Relaxed structures from a DFT study of Fe on Ga's site next to Sn on Ga's site in Ga2O3 (C2/m); on the Ga site with 6 O at a mean 2.00 Å and the Ga site with 6 O at a mean 2.00 Å

They can include metastable forms, forms that only their symmetry keeps from distorting, and reference structures, such as a clean host or a free molecule. Many lattices were held, and may come from another functional. Learned potentials proposed many of the starting structures, and made any amorphous part.

A supercell with the defect (1 Fe, 66 Ga, 102 O and 1 Sn atoms, charge +1, net moment 5 μB), relaxed in HSE06:
170
Lattice="-3.3507 -4.5598 -11.2842 -1.3888 -12.1593 5.641 -10.8679 6.0797 -5.6454" pbc="T T T"
Ga -13.52 1.516 -15.272
O -13.059 -4.566 -13.495
O -13.075 -1.521 -13.494
O -13.071 1.518 -13.495
Ga -10.174 -3.035 -12.947
Ga -10.171 0 -12.946
O -9.186 -4.553 -12.656
O -9.185 -1.518 -12.657
Ga -13.404 -6.083 -12.337
Ga -13.395 -3.049 -12.341
Ga -13.395 -0.002 -12.339
O -11.512 -3.041 -11.651
O -11.512 0 -11.652
O -11.515 -6.082 -11.648
O -5.389 -4.562 -11.65
O -13.572 -7.604 -10.928
O -7.441 -6.08 -10.925
O -13.571 -4.561 -10.927
O -7.441 -3.042 -10.927
O -13.558 -1.525 -10.933
Ga -5.55 -6.084 -10.25
Ga -11.692 -10.641 -10.231
Ga -11.688 -7.596 -10.235
Ga -11.686 -4.555 -10.243
Ga -5.551 -3.047 -10.247
Ga -11.671 -1.517 -10.246
Ga -11.672 1.518 -10.242
O -9.77 -7.601 -9.899
O -3.644 -6.082 -9.906
O -9.774 -4.554 -9.911
O -9.767 -1.516 -9.915
O -9.766 1.518 -9.916
Ga -8.786 -9.131 -9.647
Ga -8.785 -6.072 -9.64
Ga -8.781 -3.035 -9.635
Ga -8.777 0.001 -9.623
O -12.032 -12.155 -9.075
O -12.036 -9.121 -9.086
O -5.902 -7.603 -9.085
O -12.036 -6.074 -9.09
O -5.901 -4.567 -9.09
O -12.035 -3.032 -9.087
O -5.9 -1.536 -9.079
O -12.03 0.001 -9.085
O -12.034 3.034 -9.081
O -8.323 -9.153 -7.871
O -8.337 -6.054 -7.852
O -8.33 -3.024 -7.855
O -8.32 0.007 -7.85
O -8.324 -12.165 -7.847
Ga -5.432 -10.65 -7.312
Ga -11.597 -9.131 -7.313
Ga -5.397 -7.613 -7.334
Ga -11.606 -6.07 -7.315
Ga -5.411 -4.556 -7.339
Ga -11.586 -3.028 -7.312
Ga -5.439 -1.523 -7.309
Ga -11.566 0.004 -7.311
Ga -11.565 3.041 -7.311
O -4.447 -12.167 -7.017
O -10.579 -10.633 -7.022
O -4.442 -9.134 -7.012
O -10.623 -7.599 -7.034
O -4.455 -6.08 -6.991
O -10.604 -4.556 -7.024
O -4.45 -3.039 -7.01
O -10.583 -1.518 -7.019
O -10.577 1.522 -7.02
O -10.577 4.561 -7.023
Fe -8.713 -7.629 -6.757
Ga -8.664 -13.687 -6.694
Ga -8.672 -10.663 -6.682
Ga -8.712 -4.521 -6.723
Ga -2.537 -3.04 -6.692
Ga -8.675 -1.501 -6.696
Ga -8.668 1.527 -6.693
O -6.774 -13.685 -6.007
O -6.771 -10.647 -6.009
O -12.914 -9.125 -6.006
O -6.745 -7.617 -6.013
O -12.918 -6.079 -6.002
O -6.771 -4.546 -6.029
O -6.778 -1.517 -6.007
O -6.78 1.524 -6.003
O -8.827 -12.164 -5.281
O -8.816 -9.137 -5.27
O -8.877 -6.053 -5.265
O -2.693 -4.557 -5.286
O -8.825 -3.046 -5.281
O -2.71 -1.522 -5.278
O -8.833 0.001 -5.283
O -8.832 3.043 -5.283
Ga -6.937 -12.188 -4.595
Ga -6.93 -9.194 -4.599
Ga -13.085 -7.605 -4.597
Sn -6.927 -6.081 -4.609
Ga -6.937 -2.966 -4.601
Ga -6.948 0.028 -4.594
Ga -6.949 3.047 -4.586
O -5.031 -15.204 -4.27
O -5.029 -12.169 -4.27
O -5.022 -9.123 -4.262
O -11.168 -7.614 -4.284
O -11.177 -4.546 -4.277
O -5.029 -3.04 -4.267
O -11.159 -1.519 -4.275
O -5.038 0.008 -4.271
O -11.159 1.52 -4.271
O -4.947 -6.08 -4.238
Ga -4.039 -13.687 -3.981
Ga -4.036 -10.654 -3.979
Ga -10.167 -9.125 -3.981
Ga -3.98 -7.638 -3.964
Ga -10.24 -6.077 -3.963
Ga -3.982 -4.523 -3.964
Ga -10.174 -3.037 -3.982
Ga -4.047 -1.507 -3.981
Ga -10.172 0 -3.983
Ga -10.169 3.038 -3.987
O -7.278 -10.671 -3.43
O -7.28 -7.66 -3.401
O -7.272 -4.497 -3.404
O -7.286 -1.493 -3.432
O -7.293 1.532 -3.433
O -3.581 -13.683 -2.207
O -3.582 -10.646 -2.204
O -9.709 -9.115 -2.209
O -3.573 -7.608 -2.191
O -9.702 -6.079 -2.215
O -3.573 -4.552 -2.192
O -9.707 -3.044 -2.212
O -3.583 -1.516 -2.21
O -3.581 1.519 -2.21
Ga -6.827 -10.652 -1.654
Ga -6.827 -1.506 -1.657
Ga -6.814 -7.618 -1.608
Ga -6.813 -4.539 -1.611
O -5.839 -12.168 -1.37
O -5.833 -9.136 -1.367
O -5.837 -6.079 -1.411
O -11.966 -4.564 -1.382
O -5.831 -3.022 -1.363
Ga -3.925 0.003 -1.054
Ga -3.932 -12.164 -1.047
Ga -3.924 -9.13 -1.037
Ga -10.059 -7.599 -1.05
Ga -3.918 -6.082 -1.043
Ga -10.058 -4.558 -1.049
Ga -3.918 -3.029 -1.044
O -2.043 -9.117 -0.359
O -8.171 -7.599 -0.355
O -2.034 -6.078 -0.363
O -8.167 -4.559 -0.355
O -2.033 -3.037 -0.362
O -4.099 -10.639 0.365
O -4.098 -7.593 0.361
O -10.222 -6.081 0.353
O -4.093 -4.562 0.354
Ga -2.204 -7.6 1.048
Ga -2.198 -4.565 1.04
Ga -2.22 -10.635 1.052
O -6.425 -9.114 1.371
O -6.424 -6.086 1.35
Ga -5.438 -10.633 1.662
Ga -5.43 -7.6 1.666
O -2.54 -12.162 2.205
O -2.556 -9.115 2.207
O -2.545 -6.079 2.203
Ga -2.091 -12.161 3.98
Ga -2.086 -9.124 3.976
